Simulation summary

[r2SCAN with HSE06 band edges] Au3Zn/gallium nitride (0001) Schottky contact (remark: this method failed its lab check): E_c − E_F at the interface = 0.91 eV, E_F − E_v at the interface = 2.24 eV
[r2SCAN with HSE06 band edges] ScCo/indium arsenide (001) Schottky contact (remark: this method failed its lab check): E_c − E_F at the interface = -0.69 eV, E_F − E_v at the interface = 0.94 eV
[r2SCAN+rVV10] Pm-3m AuZn(110) on I4mm BaSrTi2O6(100) [perovskite (110)]: minimum distance across the interface d_min = 1.92 angstrom, dipole-induced potential shift at the interface = 0.94 eV
[r2SCAN+rVV10] P3221 silica(10-10) with a Fd-3m LaPt2(111) overlayer: minimum distance across the interface d_min = 2.28 angstrom
[r2SCAN with HSE06 band edges] WNi4/gallium nitride (0001) Schottky contact (remark: this method failed its lab check): E_c − E_F at the interface = 0.93 eV, E_F − E_v at the interface = 2.22 eV
[HSE06+SOC] Al0.375Ga0.625N/Al0.5Ga0.5N on AlN(0001): conduction band offset E_c(Al0.5Ga0.5N) − E_c(Al0.375Ga0.625N) = 0.194 eV, calculated band gap of Al0.375Ga0.625N = 4.133 eV, calculated band gap of Al0.5Ga0.5N = 4.367 eV
[r2SCAN+rVV10 with HSE06 band edges] F-43m gallium phosphide (110) deposited on Ia-3 yttrium oxide (110): valence band offset E_v(GaP) − E_v(Y2O3) = 3.05 eV, conduction band offset E_c(GaP) − E_c(Y2O3) = -0.42 eV
[r2SCAN+rVV10] TiN(001) on Zr-ended SrZrO3(010) (orthorhombic perovskite structure) (remark: this method failed a lab check: a work of adhesion's change between two substrates): interfacial cleavage energy = 2.43 J/m2, min(W_sep, 2γ_metal) = 2.43 J/m2
[r2SCAN+rVV10] titanium(0001)/diniobium carbide (0001) (anti-CdI2 type) (remark: this method failed its lab check): interfacial cleavage energy = 4.66 J/m2, min(W_sep, 2γ_metal) = 4.66 J/m2
[r2SCAN+rVV10] P-3m1 SrZn2As2(10-11) with a Pmc21 AlInN2(110) [wurtzite (10-10)] overlayer: work of separation (WoS) = 1.37 J/m2, minimum distance across the interface d_min = 1.95 angstrom, dipole-induced potential shift at the interface = 0.32 eV
[r2SCAN+rVV10 with HSE06 band edges] platinum(111)/strontium oxide (110) (rock salt type): E_c − E_F at the interface = 2.43 eV
[r2SCAN+rVV10 with HSE06 band edges] I-42m Cu2HgGeS4(001) deposited on Pm-3m strontium titanate (100): valence band offset E_v(Cu2HgGeS4) − E_v(SrTiO3) = 1.45 eV, conduction band offset E_c(Cu2HgGeS4) − E_c(SrTiO3) = -0.81 eV